Calculated properties

| compound | symmetry | case | method | remark | result |
|---|---|---|---|---|---|
| GeSi5N8 | Pm | neutral N vacancy (site 3 of 8), 28-atom cell | PBEsol | doubtful | net spin moment of the cell 0.458 μB; largest spin moment on one atom 0.030 μB |
| MgO6Si2Zn | R3 | Ga dopant on a Si site (site 2 of 2), 25% Ga | mBJ | doubtful | net spin moment of the cell 1 μB; largest spin moment on one atom 0.218 μB |
| C2HfSi | R3m | As dopant on a C site (next to 1 Hf and 3 Si), 1 in 14 | r²SCAN+rVV10 | doubtful | net spin moment of the cell 0.987 μB |
| zinc blende AlP | - | neutral Al-site vacancy, 54-atom cell | PBE | doubtful: the moment doesn't fit the electron count, so bands are partly filled on this k-mesh | net spin moment of the cell 1.25 μB; largest spin moment on one atom 0.131 μB |
| HgTe | F-43m | Bi dopant on a Te site, 25% Bi | PBE | doubtful | net spin moment of the cell 0.285 μB; largest spin moment on one atom 0.058 μB |
| GaIn2O6Sc | R3 | neutral Sc-site vacancy, 40-atom cell | r2SCAN | - | net spin moment of the cell 3 μB; largest spin moment on one atom 0.509 μB |
| ordered In0.25Al0.75N | P3m1 | Ti dopant on an In site, 1 in 4 | r2SCAN | - | net spin moment of the cell 0.938 μB; largest spin moment on one atom 0.262 μB |
| Al2As2GaP | P3m1 | neutral As-site vacancy (next to 4 Al), under +1.5% of biaxial strain in the (0001) plane (on the ordered crystal's own axes), 24-atom cell | PBE | doubtful: the moment doesn't fit the electron count, so bands are partly filled on this k-mesh | net spin moment of the cell 0.776 μB; largest spin moment on one atom 0.040 μB |
| kyanite (Al2O5Si) | - | Pb dopant on an Al site (site 3 of 4), 1 in 8 | LDA | doubtful | net spin moment of the cell 0.487 μB; largest spin moment on one atom 0.133 μB |
| stishovite (SiO2) | P42/mnm | neutral Si vacancy, 24-atom cell | AM05 | doubtful: the moment doesn't fit the electron count, so bands are partly filled on this k-mesh | net spin moment of the cell 3.038 μB; largest spin moment on one atom 0.508 μB |
| GeN4Si2 | I-42d | vanadium dopant on a Ge site, 1 in 4 | PBE | - | net spin moment of the cell 1 μB; largest spin moment on one atom 0.934 μB |
| Ni4MnCu3 | I4/mmm | Pd substituting for Cu (next to 4 Cu and 8 Ni), 16.7% Pd | PW91 | - | net spin moment of the cell 10.77 μB; largest spin moment on one atom 3.376 μB |
| GaAlN2 | Pmn21 | O substituting for N (next to 3 Al and 1 Ga), 1 in 16 | PBEsol+D3(BJ) | - | net spin moment of the cell 0.926 μB; largest spin moment on one atom 0.296 μB |
| ordered Ge0.75Si0.25O2 | Pmmm | Ga dopant on a Ge site (site 1 of 3), 1 in 9 | mBJ | doubtful: the moment doesn't fit the electron count, so bands are partly filled on this k-mesh | net spin moment of the cell 0.889 μB; largest spin moment on one atom 0.058 μB |
| 4H-SZn | - | Al dopant on a Zn site (site 1 of 2), 1 in 16 | LDA | doubtful | net spin moment of the cell 0.000 μB; largest spin moment on one atom 0.000 μB |
| rock salt CdS | Fm-3m | Bi dopant on a S site, 1 in 16 | PBEsol | doubtful: the moment doesn't fit the electron count, so bands are partly filled on this k-mesh | net spin moment of the cell 0.776 μB; largest spin moment on one atom 0.090 μB |
| ScAl3N4 | Pm | Si substituting for N (site 2 of 4), 6.25% Si | PBEsol | - | net spin moment of the cell 1 μB; largest spin moment on one atom 0.204 μB |
| marcasite-type FeSe2 | Pnnm | I substituting for Se, 1 in 16 | PBEsol | doubtful: the moment doesn't fit the electron count, so bands are partly filled on this k-mesh | net spin moment of the cell 0.869 μB; largest spin moment on one atom 0.145 μB |
| Al2GaLi3O6 | C2/m | neutral Li-site vacancy (site 1 of 2), 36-atom cell | PBEsol | - | net spin moment of the cell 0.960 μB; largest spin moment on one atom 0.097 μB |
| β-NaFeO2-type MgN2Si | - | neutral Mg-site vacancy, 32-atom cell | PBEsol | - | net spin moment of the cell 2 μB; largest spin moment on one atom 0.279 μB |
| hexagonal O3Y2 | P-3m1 | N dopant on an O site (6-fold site), 11.1% N | vdW-DF-C09 | - | net spin moment of the cell 1 μB; largest spin moment on one atom 0.773 μB |
| Ga2InN3 | Cm | Cd dopant on an In site (site 1 of 2), 1 in 4 | PW91 | doubtful | net spin moment of the cell 0.080 μB; largest spin moment on one atom 0.025 μB |
| AlGa2N4Sc | P3m1 | Zr dopant on a Sc site, 1 in 4 | HSE06 | doubtful | net spin moment of the cell 0.500 μB; largest spin moment on one atom 0.088 μB |
| F3In | R-3c | Cd dopant on an In site, 1 in 8 | PBEsol | doubtful | net spin moment of the cell 1 μB; largest spin moment on one atom 0.129 μB |
| SrCaOsH6 | F-43m | Re substituting for Os, 1 in 4 | r2SCAN | - | net spin moment of the cell 1 μB; largest spin moment on one atom 0.904 μB |
| zinc blende AsB | - | neutral As-site vacancy, 32-atom cell | optB86b-vdW | - | net spin moment of the cell 0.994 μB; largest spin moment on one atom 0.097 μB |
| MgO | - | neutral Mg-site vacancy, 32-atom cell | AM05 | doubtful: the moment doesn't fit the electron count, so bands are partly filled on this k-mesh | net spin moment of the cell 1.841 μB; largest spin moment on one atom 0.179 μB |
| O3-CoLiO2 | - | Pb dopant on a Co site, under +2% of biaxial strain in the (0001) plane, 1 in 13 | r2SCAN | - | net spin moment of the cell 13 μB; largest spin moment on one atom 1.921 μB |
| PaBr4 | I41/amd | neutral Pa interstitial, 30-atom cell | PBEsol | - | net spin moment of the cell 11 μB; largest spin moment on one atom 1.429 μB |
| ordered Zr0.25Hf0.75O2 | P2/m | Cl dopant on an O site (site 3 of 4), 1 in 16 | r2SCAN | doubtful | net spin moment of the cell 0.500 μB; largest spin moment on one atom 0.089 μB |
| BrIKRb | R3m | S dopant on a Br site, 1 in 7 | vdW-DF-C09 | - | net spin moment of the cell 1 μB; largest spin moment on one atom 0.850 μB |
| Al2NP | R3m | neutral N-site vacancy, 28-atom cell | r2SCAN | doubtful: the moment doesn't fit the electron count, so bands are partly filled on this k-mesh | net spin moment of the cell 1.444 μB; largest spin moment on one atom 0.076 μB |